crystal  system  theory  remark  shortest Cl(adsorbate)-Ta(surface) bond length [Å]
AlMe2Cl adsorbed on bare cubic TaN(100), distorted  molecularly adsorbed at 0.65 per nm²  rev-vdW-DF2  the thin slab distorts; the surface is metastable, as it has a lower form  2.60